Computed values

Y$_3$Sc$_2$, (001)-oriented film, ~8 Å thick ({11-21} of the parent hexagonal lattice) by DFT (PBEsol) => a-axis length 5.994 Å, length of lattice vector b 6.408 Å, mean nearest-neighbour (NN) spacing 3.163 Å, thickness between the outermost atoms 6.932 Å
Ba2IrZnO6 (space group Fm-3m), F substituting for O, 1 in 18 by DFT (r2SCAN) (remark: not the ground state) => a-axis length 8.110 Å, mean distance between the dopant and its 2 nearest neighbours 2.186 Å, volume change per atom 0.520 %